Computed values

HISS gives a (0001)-oriented surface of RhNb4 (space group R-3m) (13.8 Å thick) a work function of 3.81 eV.
DFT-LDA predicts that Hg substituting for B (site 1 of 2) in Cd2B2O5 (space group P-1) (1 in 8) has a theoretical gap between filled and empty levels of 0.272 eV.
PET-OMat-S (machine-learned potential) predicts that the point defect Vac_Y× in Al4FeY2Ge2 (space group I4/mmm) (36-atom simulation cell, with respect to the elemental phases) has a formation energy of 3.29 eV.
GGA-PBEsol gives WAs2 (space group C2/m) a density of states within about 0.4 eV of the Fermi level of 0.399 states/eV per atom.
r²SCAN gives Sc4As3Se (space group Cmmm) a density of states within about 0.4 eV of the Fermi level of 0.263 states/eV per atom.
SevenNet-0 (machine-learned potential) gives a (010)-oriented surface of MoTa5 (space group Cmmm) (20.8 Å thick) a surface energy of 2.68 J/m2.
SevenNet-l3i5 (machine-learned potential) predicts that the point defect Tl_Sn in SnCd3Se4 (space group I-42m) (1 in every 4 substituted) has a substitution energy of -0.12 eV.
r2SCAN+D3(BJ)+SOC gives a (001)-oriented surface of In2PdLa (space group Cmcm) (11.2 Å thick) a density of states within about 0.2 eV of the Fermi level of 0.599 states/eV per atom.
r²SCAN predicts that the point defect Ag_Cd in Zn2Cd3MgO6 (space group R3) (1 in every 12 substituted) has a theoretical widest gap near the Fermi level of 0.316 eV and a theoretical gap between filled and empty levels of 0.316 eV.
rVV10 predicts that ThOI2 (space group R3m) has a lowest optical phonon at the zone centre (negative if imaginary) of 66.52 cm⁻¹.
HSE predicts that the point defect Al_Zn in ZnAu2Pt (space group P4mm) (25% Al doping) has a density of states within about 0.4 eV of the Fermi level of 0.233 states/eV per atom.
DFT-LDA predicts that Mn2Ge (space group P63/mmc) has a theoretical band gap of 0.00 eV.
MACE-MPA-0 (machine-learned potential) predicts that Y4Ni3RuGa (space group Cm) has a transverse speed of sound in a polycrystal of 2.175 km/s and an elastic Debye temperature of 267.6 K.
r²SCAN predicts that the point defect B_Sn in SnCa2O4 (space group Pbam) (1 in every 4 substituted) has a net spin moment of the cell of 1 μB and a largest spin moment on one atom of 0.500 μB.
GGA-PBEsol gives In2Al2SbTe3 (space group Imm2) a volume of 26.4 Å³/atom.
GGA-PBEsol predicts that Ag3PTe2S2 (space group Pc) has a volume of 25.2 Å³/atom.
HSE gives a two-dimensional (2D) nanosheet of SnZrS4 a lattice constant a of 3.662 Å, a lattice constant b of 12.77 Å and a height between the outermost atoms of 3.083 Å.
r²SCAN predicts that Al substituting for Ga (site 6 of 8) in Ga8P7As (space group P3m1) (1 in 24) has a substitution energy of -0.42 eV.
v2-sregTM gives neutral interstitial vanadium in VTi9Si6 (space group P312) (32-site supercell) a density of states within about 0.4 eV of the Fermi level of 0.705 states/eV per atom.
r2SCAN+rVV10+SOC gives Au4Cu4Ge (space group I4/mmm) a density of states within about 0.4 eV of the Fermi level of 0.300 states/eV per atom.
PBEsol+U predicts that a (110)-oriented surface of Bi2MnMgS4Br2 (space group C2/m) (11.1 Å thick) (remark: not the ground state) has a largest spin moment on one atom of 4.566 μB.
HSE predicts that a neutral Hf vacancy (site 1 of 2) in Hf3SnO8 (space group C2/m) (36-atom cell) has a theoretical widest gap near the Fermi level of 2.296 eV, a theoretical gap between filled and empty levels of 1.912 eV, a net spin moment of the cell of 4 μB and a largest spin moment on one atom of 0.867 μB.
r²SCAN predicts that the point defect Vac_Ti× in CuRhTi (space group I4mm) (27-site supercell) has a density of states within about 0.4 eV of the Fermi level of 0.545 states/eV per atom.
r2SCAN+D3(BJ)-ATM gives the (10-10) surface of ScAuSn (space group P63mc) (11.8 Å film) a density of states within about 0.2 eV of the Fermi level of 0.423 states/eV per atom.